Calculated properties

crystal; method; remark; work of separation [J/m²]
Σ21[11-2](4-21) symmetrical tilt grain boundary in face-centered cubic gold; RPBE; not checked against measurements; 1.05